Calculated properties

## 2×1-reconstructed, hydrogen-passivated silicon (001) surface under −3.0% epitaxial strain, neutral S atom on Si's site, lateral cell size 2.22 nm²
r2SCAN+rVV10 results
remark: a carrier lies partly on the slab's underside; includes a rearrangement of the surface
Hirshfeld charge of the S atom (in the top atomic layer): 0.07 e
Hirshfeld charge of the S atom (in the second atomic layer): 0.01 e
Hirshfeld charge of the S atom (in the third atomic layer (under a dimer row)): 0.02 e

## NH2NH on CO-precovered Rh(111) (9.9 CO/nm²), lateral cell area: 1.01 nm²
optB88-vdW//rev-vdW-DF2 results
remark: the same calculation in rev-vdW-DF2 missed its lab check on clean surfaces
E_form using NH3 gas and H2 gas as references: 0.51 eV
change in adsorption energy relative to the clean surface (positive = weaker binding): 0.03 eV

## aqueous cleavage of the Si-O bond of Si(OH)2F-OH by two HF, 3 additional explicit water molecules, 1 M preassociated etchant, alternative associative pathway, not the lowest path found
DLPNO-CCSD(T)/CBS//B3LYP-D4 plus ωB97M-V/SMD solvation results
remark: this method missed its lab check
maximum Gibbs energy rise from the reactants or any minimum to a later transition state at 25 °C: 55.2 kJ mol⁻¹

## monoclinic Ga2O3, substitutional Mo on the Ga site, charge +2, spin 1/2, on the Ga site with 6 O at a mean 2.00 Å, about Cs symmetry, nucleus: Ga with 4 O at 1.81 to 1.94 Å, 3.38 Å from the atom with the most spin
PBEsol on HSE06 geometries results
remark: the isotropic part lacks core polarization
isotropic hyperfine parameter a(⁶⁹Ga): 8.46 MHz
axial hyperfine coupling constant b of ⁶⁹Ga (with A∥ = a + 2b): 0.45 MHz